Calculated properties

At the r²SCAN level, a CuInP2S6-type monolayer of CuBiP2S6 (in a form with the mobile ion in the middle plane, moved towards the phosphorus, on the polar form's lattice) (remark: not checked against measurements) shows a total-energy difference E_tot − E_tot(polar) of 268.37 meV per 10-atom cell. At the HSE06 on r²SCAN+rVV10 geometries level, 1L CuInP2Se6 (CuInP2S6 prototype) (biaxial strain ε = +2%, zero polar displacement, lattice fixed to that of the polar phase) (remark: not checked against measurements) shows a total-energy difference E_tot − E_tot(polar) of 161.61 meV per 10-atom cell. At the DFT-LDA level, a CuInP2S6-type monolayer of AgSbP2Se6 (in a form with no polar shift, on the polar form's lattice) (remark: not checked against measurements) shows a total-energy difference E_tot − E_tot(polar) of 68.39 meV per 10-atom cell. At the r²SCAN+rVV10 level, 1L AgGaP2Se6 (CuInP2S6 prototype) (paraelectric reference structure, own optimized lattice constants) (remark: not checked against measurements; it has no polar well) shows a total-energy difference E_tot − E_tot(polar) of 0.0 meV per 10-atom cell. According to DFT-LDA, 1L AgInP2Se6 (CuInP2S6 prototype) (paraelectric phase, on the ferroelectric lattice) (remark: not checked against measurements) has a total-energy difference E_tot − E_tot(polar) of 1.87 meV per 10-atom cell. At the r²SCAN level, 1L CuLaP2Se6 (CuInP2S6 prototype) (in a form with the mobile ion in the middle plane, moved towards the other metal, on the polar form's lattice) (remark: not checked against measurements) shows a total-energy difference E_tot − E_tot(polar) of 125.20 meV per 10-atom cell.